| Crystal | Space group | Functional | Average volume per atom [Å³ per atom] |
|---|---|---|---|
| monoclinic Zn3Hg2STe4 | No. 8 | DFT-PBEsol | 28.6 |